Simulation summary

We ran DFT (r2SCAN) on Ti2VRh in P4/mmm, #123 and found that its elastic stiffness constant C11 is 219 GPa, its elastic stiffness constant C12 is 131 GPa, its elastic stiffness constant C13 is 115 GPa, its elastic stiffness constant C33 is 268 GPa, its elastic stiffness constant C44 is 81.9 GPa and its elastic stiffness constant C66 is 75.2 GPa.
We ran r2SCAN+rVV10 on C14H20Cl4N2O4U in P-1, #2 and found that its elastic stiffness constant C24 is 0.7 GPa, its elastic stiffness constant C25 is 0.0 GPa, its elastic stiffness constant C26 is -2.6 GPa, its elastic stiffness constant C34 is -1.8 GPa, its elastic stiffness constant C35 is -0.7 GPa and its elastic stiffness constant C36 is -1.9 GPa.
When Y2Zn5Ge in Cmcm is calculated with DFT (r2SCAN), the elastic stiffness constant C11 is 173 GPa, the elastic stiffness constant C12 is 37.9 GPa, the elastic stiffness constant C13 is 52.1 GPa, the elastic stiffness constant C22 is 183 GPa, the elastic stiffness constant C23 is 37.8 GPa and the elastic stiffness constant C33 is 180 GPa.
We ran DFT (r2SCAN) on KEr2Cu3Se5 in Cmcm, #63 and found that its elastic stiffness constant C44 is 26.4 GPa, its elastic stiffness constant C55 is 27.7 GPa and its elastic stiffness constant C66 is 31.5 GPa.
We ran DFT (r2SCAN) on Cu4HfSe4 in I-42m, #121 and found that its elastic stiffness constant C11 is 103 GPa, its elastic stiffness constant C12 is 43.5 GPa, its elastic stiffness constant C13 is 50.9 GPa, its elastic stiffness constant C33 is 100 GPa, its elastic stiffness constant C44 is 32.9 GPa and its elastic stiffness constant C66 is 40.2 GPa.
When C6H6CuN8O4 in P21/c, #14 is calculated with r2SCAN+rVV10, the elastic stiffness constant C11 is 26.0 GPa, the elastic stiffness constant C12 is 21.1 GPa, the elastic stiffness constant C13 is 18.3 GPa, the elastic stiffness constant C22 is 39.8 GPa, the elastic stiffness constant C23 is 17.3 GPa and the elastic stiffness constant C33 is 29.8 GPa.
We ran DFT (r2SCAN) on Ca2Ge3O8 in C2/m, #12 and found that its elastic stiffness constant C44 is 81.1 GPa, its elastic stiffness constant C55 is 85.7 GPa, its elastic stiffness constant C66 is 31.8 GPa, its elastic stiffness constant C15 is 4.2 GPa, its elastic stiffness constant C25 is -0.6 GPa and its elastic stiffness constant C35 is -29.7 GPa.
When C12H24Ca2CoN6O24 in P-1, #2 is calculated with r2SCAN+U+rVV10, the elastic stiffness constant C44 is 11.3 GPa, the elastic stiffness constant C55 is 15.2 GPa, the elastic stiffness constant C66 is 15.2 GPa, the elastic stiffness constant C14 is -2.2 GPa, the elastic stiffness constant C15 is -0.8 GPa and the elastic stiffness constant C16 is 6.9 GPa.